First-principles data

compound; space group; theory; calculated energy gap [eV]; observed
sodium thallium selenide (NaTlSe2); R-3m; HSE06 hybrid DFT; 0.75; -
magnesium beryllium telluride (MgBeTe2); I-42d; HSE06 hybrid DFT; 2.86; -
NaZnP; P63/mmc; HSE06 hybrid DFT; 1.93; -
silver magnesium indium sulfide (AgMg2InS4); Cm; HSE06 hybrid DFT; 1.70; -
sodium tantalum nitride (NaTaN2); R-3m; DD-r2SCANH with spin-orbit coupling; 2.32; -
half-Heusler ZrRhSb; -; HSE06+D3; 1.63; -
strontium bismuth iodide (Sr2BiI); R-3m; HSE06 hybrid DFT; 1.56; -
Heusler Ni2HfAl; -; GGA-PBEsol; 0.00; band gap = 0 eV (Heusler, a metal, no gap)
rubidium strontium arsenide (RbSrAs); P4/nmm; HSE06 hybrid DFT; 1.46; -
cesium silver yttrium bromide (Cs2AgYBr6); Fm-3m; HSE06 hybrid DFT; 4.67; -
RbCu2TaTe4; Ama2; r2SCAN+rVV10; 1.35; -
titanium aluminum nitride (Ti3AlN); Pm-3m; r2SCAN meta-GGA; 0.00; -
zinc(II) selenide; -; r2SCAN+rVV10; 1.88; band gap = 2.7 eV (p-type)
intermetallic BaZnIn3; I4mm; r2SCAN meta-GGA; 0.00; -
YCuZnP2; P3m1; HSE06 hybrid DFT; 0.49; -
barium tantalum nitride (Ba2TaN3); C2/c; DD-r2SCANH with spin-orbit coupling; 3.40; -
Ca2YNbO6; P21/c; HSE06 hybrid DFT; 5.04; -
potassium gallium silicide (KGaSi); P6_3/mmc; G0W0 with spin-orbit coupling; 0.73; -
KSc2F7; Cmmm; HSE06 hybrid DFT; 8.34; -
cesium indium aluminum fluoride (Cs2InAlF6); Fm-3m; r2SCAN meta-GGA; 4.84; -
yttrium oxybromide; P4/nmm; HSE06 hybrid DFT; 5.69; -
RbLuO2; R-3m; HSE06 hybrid DFT; 5.03; -
antiperovskite La3AlN; -; r2SCAN meta-GGA; 0.00; -
cesium potassium yttrium chloride (Cs2KYCl6); Fm-3m; r2SCAN+rVV10; 5.74; -